Calculated properties

Crystal, Symmetry, Case, Functional, Result
HfAl5, Cmmm, +2% uniaxial strain along [001], vdW-DF-cx, "near-Fermi-level density of states (DOS, window half-width ≈ 0.2 eV) 0.545 states/eV per atom; energy difference ΔE with respect to the unstrained lattice 1.656 meV atom⁻¹; applied uniaxial stress (σ > 0 for tension) 1.652 GPa"
MoCu2Br6, R-3, "(0001) biaxial strain, ε∥ = +2.4%, ε⊥ = 0", r²SCAN, calculated bandgap 0.00 eV